With r2SCAN+rVV10, we obtain for the reaction NH3(g) + CH3* → NH2* + CH4(g) (exchange with a surface group; the molecule's H atom bonds to the surface group's C atom, and the rest of the molecule stays on the surface) at a surface Ga atom on otherwise clean GaN(10-10) with one Si placed in the nearest top site of like kind that is not bonded to the site (with an H-terminated N neighbour, 1.32 nm² supercell) (remark: its electronic state is in doubt) a TS distance between the H and C atoms that become bonded of 1.33 Å, a d(N–H) at the TS (bond cleaved) of 1.45 Å, a d(Ga–C) at the TS (bond cleaved) of 2.17 Å and a lower bound on the imaginary mode frequency at the first-order saddle point of 1103 cm^-1.
Calculations on the reaction H2(g) + C2H5* → H* + C2H6(g) (exchange with a surface group; the molecule's H atom bonds to the surface group's C atom, and the rest of the molecule stays on the surface) at a surface In atom on otherwise clean InN(10-10) (a neighbouring N bears H, 1.61 nm² cell) with r2SCAN+rVV10 yield a TS distance between the H and C atoms that become bonded of 1.48 Å, a d(H–H) at the TS (bond cleaved) of 0.99 Å, a d(In–C) at the TS (bond cleaved) of 2.36 Å and a lower bound on the imaginary mode frequency at the first-order saddle point of 997 cm^-1.
Calculations on the reaction Et* + H* → C2H6 (ligand's removal by adsorbed hydrogen; following C2H6 → Et* + H*) on clean W(110) (surface supercell of 1.13 nm²) with r2SCAN+rVV10 yield a TS distance between the H and C atoms that become bonded of 1.51 Å, a length of the shortest of 3 scissile H–W bonds in the TS geometry of 2.16 Å, a length of the longest of 3 scissile H–W bonds in the TS geometry of 4.30 Å, a length of the shortest of 4 scissile C–W bonds in the TS geometry of 2.39 Å, a length of the longest of 4 scissile C–W bonds in the TS geometry of 3.86 Å and a lower bound on the imaginary mode frequency at the first-order saddle point of 1089 cm^-1.
Calculations on the reaction Zn-O-H* + ZnEt2 → Zn-O-ZnEt* + C2H6 (next cycle's ligand exchange; following O-H* + ZnMe2 → O-ZnMe* + CH4 and then O-ZnMe* + H2O → O-Zn(OH)* + CH4; the grafted Zn is bonded to one O and one OH of the surface) on α-cristobalite SiO₂(101) with a single-silanol surface concentration of 4.9 × 10¹⁴ cm⁻² (simulation cell of area 1.63 nm²) with r2SCAN+rVV10 (remark: the reference surface relaxed to a lower form) yield a saddle-point distance R(H···C) of the bond formed in the reaction of 1.42 Å, a saddle-point distance R(Zn···O) of the bond formed in the reaction of 2.13 Å, a TS bond length of the scissile O-H bond of 1.24 Å, a TS bond length of the scissile Zn-C bond of 2.15 Å and a saddle-point imaginary-mode frequency (lower bound) of 1241 cm^-1.